DFT results

[r2SCAN+rVV10] WMo2O6 (#136): cell volume per atom = 10.9 Å³ per atom